DFT results

Task: estimate the r²SCAN result for NiPd₂ (C2/m).
Answer: formation energy 0.01 eV per atom

Q: What does r2SCAN+rVV10 give for OsC₄O₄Cl₂ (C2/c)?
A: The formation energy is -0.83 eV per atom.

Task: estimate the r²SCAN result for TaVCo (Imma).
Answer: formation energy -0.17 eV per atom

Task: estimate the r²SCAN result for RbZn2(SeO3)2(OH) (P-1).
Answer: formation energy -1.33 eV per atom

Task: estimate the r²SCAN result for Y₃Zr₃TaN₈ (R3̄m).
Answer: formation energy -1.82 eV per atom

Task: estimate the r2SCAN+rVV10 result for ordered Ca₃As₁.₅P₀.₅ (P2₁/c).
Answer: formation energy -1.31 eV per atom

Task: estimate the r²SCAN result for Sr₂LaNbO₆ (C2/m).
Answer: formation energy -3.27 eV per atom

Q: What does r²SCAN give for Fe4PtAl5 (P4/mmm)?
A: The formation energy is -0.36 eV per atom.

Q: What does r²SCAN give for Fe₂Co₂NiIrGa₂ (P4̄m2)?
A: The formation energy is -0.30 eV per atom.

Task: estimate the r²SCAN result for Pd₂Be (I4/mmm).
Answer: formation energy -0.50 eV per atom

Q: What does r2SCAN+rVV10 give for BaAgI3 (C2/m)?
A: The formation energy is -1.32 eV per atom.

Q: What does r2SCAN+U give for CaMn₂AsO₄ (C2)?
A: The formation energy is -1.99 eV per atom.